Simulation summary

Q: What does r2SCAN+SOC give for Hf2ZrTaTi8 (C2/m) (remark: doubtful: it includes the strain energy of another functional's geometry)?
A: The ΔH_mix relative to HfZrTi4 (Immm) and HfTaTi4 (Immm) is 4.179 meV atom⁻¹.